Computed values

* hexagonal Au-Zn compound Au5Zn in P-62m, #189, -1% uniaxial strain along [0001]: DFT-r2SCAN volume 17.0 A^3/atom